Q: What does r2SCAN+U give for the (211) surface of LiNiAsO4 [Imma]?
A: The surface energy is 1.19 J/m2.

Task: estimate the r2SCAN result for the (310) surface of ordered Cs2Ga0.5Al0.5Sb2 [Pnma].
Answer: surface energy 0.21 J/m2